MS-PBEl predicts that Hg substituting for Tl (9-fold site) in GdTl9Te6 (I4/m) (1 in 18) (remark: doubtful) has a net spin moment of the cell of 13.98 μB and a largest spin moment on one atom of 6.840 μB.
r2SCAN meta-GGA predicts that orthorhombic AlCuSTe (Ama2, No. 40) has a volume of 22.6 Å³ per atom.
r2SCAN meta-GGA gives a (100) slab of AlGaCa<sub>6</sub> (thickness ≈ 13 Å, indexed as {110} in the underlying tetragonal cell, Cd substituted for the outermost Al) a work function of 2.91 eV.
r2SCAN meta-GGA predicts that Ca2ScTaO6 (Fm-3m) (remark: doubtful) has a hole mass (harmonic mean over directions) of 1.283 m_e.
HSE06+D3 gives a sheet of CuI (P-3m1) (2 layers) a cleavage energy of 0.19 J/m².
DFT-LDA predicts that hexagonal PbS(11-20) (P6<sub>3</sub>/mmc, No. 194) (thickness t = 6.1 Å) has a surface energy of 0.74 J/m².
DFT-LDA gives the (100) surface of In4SbTe3 (I4/mmm) (9.2 Å film) a work function of 4.57 eV.
r2SCAN meta-GGA predicts that a V<sub>P</sub><sup>×</sup> center (site 2 of 2) in triclinic Ga<sub>6</sub>P<sub>2</sub>AsSb<sub>3</sub> (P1, No. 1) (24 atoms per supercell) has a theoretical gap between filled and empty levels of 0.000 eV.
rev-vdW-DF2 gives Pd6AgBi (P4/mmm) a density of states within about 0.4 eV of the Fermi level of 0.791 states/eV per atom.
DFT-LDA gives the (001) surface of Ir4Al (I4/m) (9.6 Å film) a density of states within about 0.2 eV of the Fermi level of 0.938 states/eV per atom.
r2SCAN meta-GGA gives tetragonal BeGeN<sub>2</sub>(110) (I-42d, No. 122) (thickness t = 4.4 Å) an ionization potential of 5.82 eV.
HISS gives the (101) surface of Fe5PtPd4 (P4/mmm) (10.6 Å film) a theoretical band gap of 0.00 eV.
DFT (PBEsol) predicts that trigonal MnNaCs<sub>2</sub>H<sub>6</sub> (P-3m1, No. 164) has a volume of 18.5 Å³ per atom.
r2SCAN meta-GGA gives the (100) surface of LaCuAlSi2 (I-4m2) (4.1 Å film) a surface energy of 1.20 J/m².
DFT (PBEsol) predicts that S substituting for F (site 2 of 4) in BaBr2F8 (I-4) (1 in 32) has a net spin moment of the cell of 1 μB and a largest spin moment on one atom of 0.430 μB.
DFT (PBEsol) gives rhombohedral Mn<sub>3</sub>N<sub>2</sub>(0001) (R-3c, No. 167) (thickness t = 6.8 Å) (remark: doubtful: two programs disagree under PBEsol) a largest spin moment on one atom of 1.857 μB.
DFT (PBEsol) gives a B<sub>i</sub><sup>×</sup> center in tetragonal Ga<sub>6</sub>Sr (P4/mmm, No. 123) (28 atoms per supercell) a largest shift of a host atom of 0.065 Å.
r2SCAN meta-GGA predicts that tetragonal Ca<sub>5</sub>Se<sub>4</sub>Te(001) (I4/m, No. 87) (thickness t = 6.0 Å) has a theoretical smallest direct gap of 2.798 eV.
AM05 predicts that an O<sub>i</sub><sup>×</sup> center in rhombohedral ZnYAsO (R-3m, No. 166) (32-atom supercell, referenced to the pure elements) (remark: doubtful: it includes the strain energy of another functional's geometry) has a defect formation energy of -2.03 eV.
DFT (PBEsol) gives a V<sub>Sn</sub><sup>×</sup> center in orthorhombic Sn<sub>2</sub>ZnMg<sub>3</sub>O<sub>8</sub> (Imm2, No. 44) (28-atom supercell, referenced to the pure elements) a defect formation energy of 10.94 eV.
DFT (PBEsol) predicts that a Mn<sub>Ge</sub> center in tetragonal Hf<sub>3</sub>Ge<sub>2</sub> (P4/mbm, No. 127) (substitution level 1/12) (remark: doubtful) has a net spin moment of the cell of 0.998 μB.
DFT (PBEsol) predicts that tetragonal Ag<sub>2</sub>La<sub>5</sub>Sb (I4/mcm, No. 140) has a density of states within about 0.4 eV of the Fermi level of 1.311 states/eV per atom.
DFT (PBEsol) predicts that the (010) surface of In4AlP2As3 (Cm) (4.2 Å film) has an electron affinity of 3.68 eV.
r2SCAN meta-GGA predicts that an Al<sub>Hg</sub> center (site 1 of 3) in triclinic Hg<sub>3</sub>Cd<sub>3</sub>MgS<sub>7</sub> (P1, No. 1) (substitution level 1/6) has a substitution energy of -1.68 eV.
SevenNet-0 (machine-learned potential) gives a V<sub>In</sub><sup>×</sup> center in rhombohedral InPd<sub>3</sub>Ba<sub>2</sub> (R-3m, No. 166) (24-atom supercell, referenced to the pure elements) a defect formation energy of 1.57 eV.
r2SCAN meta-GGA predicts that orthorhombic Al<sub>5</sub>Zn<sub>2</sub>Ba(100) (Immm, No. 71) (thickness t = 6.3 Å) has a work function of 3.80 eV.
BLYP gives cubic Fe<sub>3</sub>Mn<sub>5</sub>Nb<sub>8</sub> (Pm-3m, No. 221) a net moment of 0.17 μB per atom.
DFT-LDA gives cubic CuNiYMg(110) (F-43m, No. 216) (thickness t = 9.2 Å) (remark: doubtful: the k-mesh, or the interpolation on it, may be too coarse) a density of states within about 0.2 eV of the Fermi level of 0.697 states/eV per atom.
r2SCAN meta-GGA gives a V<sub>Se</sub><sup>×</sup> center (next to 2 Te) in orthorhombic BaTeSe (Imm2, No. 44) (36 atoms per supercell) a largest shift of a host atom of 0.426 Å.
r²SCAN+D3(BJ) predicts that a 2D sheet of monoclinic TiZr<sub>2</sub>HfS<sub>8</sub> (Pm, No. 6) (thickness 1 layer) has a hole mass (harmonic mean over directions) of 0.253 m_e.
SevenNet-l3i5 (machine-learned potential) gives a Sb<sub>S</sub> center (site 3 of 4) in trigonal Zn<sub>8</sub>S<sub>4</sub>Se<sub>3</sub>Te (P3m1, No. 156) (substitution level 1/12) a substitution energy of 2.37 eV.
r²SCAN+rVV10 predicts that a 2D sheet of trigonal YSiTe<sub>3</sub> (P-31m, No. 162) (thickness 1 layer) has a hole mass (harmonic mean over directions) of 0.258 m_e.